Within r²SCAN, a nanosheet of GaBNP is found to have an electron affinity of 3.89 eV.